r2SCAN+D3(BJ) predicts that D022 titanium trialuminide has a density of states within about 0.4 eV of the Fermi level of 0.420 states/eV per atom.

DFT (PBEsol) gives monoclinic Ba2CaB2S6(100) surface (C2/m, No. 12) (film thickness 9.9 Å) a surface energy of 0.50 J/m².

SCAN+rVV10 predicts that rhombohedral Hf8C5N3 (R-3m, No. 166) has a density of states within about 0.4 eV of the Fermi level of 0.192 states/eV per atom.

DFT-LDA gives cubic Pd4Al(001) surface (P2_13, No. 198) (film thickness 9.9 Å) a computed band gap of 0.00 eV.